Calculated properties

Crystal, Space group, System, Theory, Remark, Result
IrSbP, P2_1/c, -, DFT (r2SCAN), -, centroid of the Ir-projected phonon DOS 156 cm⁻¹; centroid of the Sb-projected phonon DOS 165 cm⁻¹; centroid of the P-projected phonon DOS 355 cm⁻¹
Rb3MgH5, I4/mcm, negative charge carriers (e⁻), HSE06 + SOC, -, Seebeck coefficient α for a doping density of 1e+18/cm³ at 600 K -666 uV/K; Seebeck coefficient α for a doping density of 1e+19/cm³ at 600 K -468 uV/K; Seebeck coefficient α for a doping density of 1e+20/cm³ at 600 K -274 uV/K; Seebeck coefficient α for a doping density of 1e+21/cm³ at 600 K -104 uV/K
C, R-3m, -, r2SCAN + SOC, "The undoped crystal's own electrons and holes change the coefficient by 10 μV/K or more up to 10²⁰ per cm³ at 300 K, up to 10²⁰ at 600 K and up to 10²⁰ at 900 K, and the second set's often at heavier doping and lower temperature too. Those values, of which some even have their sign reversed, hang on the overlap, and on giving electrons and holes the same relaxation time. r2SCAN can close a real gap. HSE06 gives these bands no gap", a-axis electrical conductivity per relaxation time σ/τ of the undoped material at room temperature 25 ×10¹⁸ per Ω m s; a-axis electrical conductivity per relaxation time σ/τ of the undoped material at 600 K 38 ×10¹⁸ per Ω m s; a-axis electrical conductivity per relaxation time σ/τ of the undoped material at 900 K 48 ×10¹⁸ per Ω m s; ratio of c-axis electrical conductivity to relaxation time at room temperature without doping 1.6 ×10¹⁸ per Ω m s; ratio of c-axis electrical conductivity to relaxation time at 600 K without doping 2.2 ×10¹⁸ per Ω m s; ratio of c-axis electrical conductivity to relaxation time at 900 K without doping 2.9 ×10¹⁸ per Ω m s
Al8SbAs7, F-43m, electrons, PBEsol on HSE06 bands, -, total density-of-states effective mass at room temperature 0.26 m₀; band-edge effective density of states at room temperature 0.33 ×10¹⁹ per cm³; model-predicted Seebeck coefficient α at a doping level of 1e18 cm⁻³ and T = 300 K -260 uV/K; modeled (S²σ)_max at room temperature 9.8 μW/(cm K²); optical dielectric constant 8.70; static dielectric constant 10.6